First-principles data

Within r2SCAN, Li4NiH4 [P42/n] is found to have a modulus of rigidity of 27 GPa and a tensile modulus of 64 GPa. CoNi₂ [Immm] was studied in r2SCAN, where its modulus of rigidity equals 102 GPa and its tensile modulus equals 266 GPa. Sc₄SbSeBr₄ [P3m1] was studied in r2SCAN, where its modulus of rigidity equals 12 GPa and its tensile modulus equals 29 GPa. Ba₂SiSb₄ [I4̄2d] was studied in r2SCAN, where its modulus of rigidity equals 17 GPa and its tensile modulus equals 43 GPa. Within r2SCAN, CrZrV₂O₆ [R3] is found to have a modulus of rigidity of 87 GPa and a tensile modulus of 228 GPa. orthorhombic SrTcO₃ was studied in r2SCAN, where its modulus of rigidity equals 80 GPa and its tensile modulus equals 210 GPa. La₃Mg₂N₄ [R3̄m] was studied in r2SCAN+rVV10, where its modulus of rigidity equals 72 GPa and its tensile modulus equals 181 GPa. Within r2SCAN, wurtz-stannite Cu₂CdSiS₄ is found to have a modulus of rigidity of 31 GPa and a tensile modulus of 82 GPa. Within r2SCAN, CeSbNTe2 [R-3m] is found to have a modulus of rigidity of 17 GPa and a tensile modulus of 43 GPa. Cs₃KO [P6₃/mmc] was studied in r2SCAN, where its modulus of rigidity equals 2 GPa and its tensile modulus equals 6 GPa. Within r2SCAN+rVV10, UOsTe [F4̄3m] is found to have a modulus of rigidity of 41 GPa and a tensile modulus of 113 GPa. Ni₃Be₂Si [P3̄m1] was studied in r2SCAN, where its modulus of rigidity equals 76 GPa and its tensile modulus equals 203 GPa. Within r2SCAN, Ni₃GeO₈ [R3̄m] is found to have a modulus of rigidity of 79 GPa and a tensile modulus of 197 GPa. Within r2SCAN, Na₂O₂ [P6̄2m] is found to have a modulus of rigidity of 35 GPa and a tensile modulus of 87 GPa. Within r2SCAN+U, Zn₁₀Ni₃O₁₆ [P2/m] is found to have a modulus of rigidity of 57 GPa and a tensile modulus of 153 GPa. famatinite InGa₃As₄ was studied in r2SCAN, where its modulus of rigidity equals 42 GPa and its tensile modulus equals 104 GPa.